Calculated properties

| compound | space group | functional | result |
|---|---|---|---|
| Sc2AlP | Cmcm | r2SCAN | theoretical density 3.079 g/cm³; mean distance to the closest neighbouring atom 2.556 Å; a-axis length 3.698 Å; b lattice parameter 21.66 Å; lattice parameter c 3.982 Å; Al-site bond length averaged over the 9 nearest neighbours 2.871 Å |
| LuSc2Ga2N5 | R-3m | r2SCAN | theoretical density 7.185 g/cm³; mean distance to the closest neighbouring atom 2.204 Å; a-axis length 3.169 Å; lattice parameter c 37.83 Å; Lu-site bond length averaged over the 6 nearest neighbours 2.291 Å |
| HfRuTi2N2 | Pm | r2SCAN | theoretical density 8.857 g/cm³; mean distance to the closest neighbouring atom 2.069 Å; a-axis length 4.720 Å; b lattice parameter 3.027 Å; lattice parameter c 5.295 Å; angle β between the conventional lattice vectors a and c 91.35 degrees |
| Ga3AlP2N2 | Pmm2 | r2SCAN | theoretical density 4.427 g/cm³; mean distance to the closest neighbouring atom 2.074 Å; a-axis length 3.531 Å; b lattice parameter 7.016 Å; lattice parameter c 4.937 Å; mean bond length at the N site for 4-fold coordination 2.030 Å |